{"formula": "OH-terminated amorphous Al₂O₃ (7.2 OH nm⁻²)", "case": "F atom (bonded to Cl; one of 2 alike) of intact adsorbed ClF3, coverage 0.90 per nm²", "xc": "r2SCAN ΔSCF on r2SCAN+rVV10 geometries", "remark": "not checked against measurements; one small patch, and a learned potential made the glass; the surface is metastable, as it has a lower form; at best metastable, as a reacted form is lower; less sure, as electrons probably drifted into a level that the hole pulls down", "F 1s CLS relative to gas-phase ClF₃ (F bonded to Cl, averaged over 2 atoms) [eV]": -2.78, "final-state (screening) contribution to the F 1s binding-energy shift relative to F bonded to Cl in gaseous ClF₃, averaged over 2 such atoms [eV]": -1.91}
{"formula": "clean (1̄11) face of ZrO₂ in the monoclinic phase", "case": "F atom (bonded to B, and to Zr of the surface; one of 2 alike) of intact adsorbed BF3, coverage 0.75 per nm²", "xc": "r2SCAN ΔSCF on r2SCAN+rVV10 geometries", "remark": "not checked against measurements", "chemical shift ΔE_b of the fluorine 1s binding energy relative to fluorine bonded to boron in BF₃ vapour [eV]": -3.66, "F 1s CLS in the initial-state approximation, relative to F bonded to B in isolated BF₃ molecules [eV]": -1.26, "final-state contribution to the F 1s core-level shift relative to F bonded to B in gas-phase BF₃ [eV]": -2.40}